First-principles data

Si replacing Al in the TaN(001) / a-Al<sub>2</sub>O<sub>3</sub> / TaN(001) stack with 4.8 O atoms per nm² in excess, 2.9 Å off the electrode's outermost plane at interface 1, site: 4 O, 8.0×10¹³ per cm² by HSE06 (remark: one site in one model) -> number of Bader electrons that the electrode gains from the defect 0.42, Bader charge of the Si atom 3.28 e
V_O in TiN(001)/a-ZrO<sub>2</sub>/TiN(001) with 5.2 additional O/nm², site in the amorphous ZrO<sub>2</sub> film with 3 Zr bonds, 3.9 Å from the electrode's outermost plane at interface 2, 8.6×10¹³ cm⁻² by LAK (remark: one site in one model; the defect moves or rebonds away from this site; includes another atom's leaving its site) -> number of Bader electrons that the electrode gains from the defect 0.71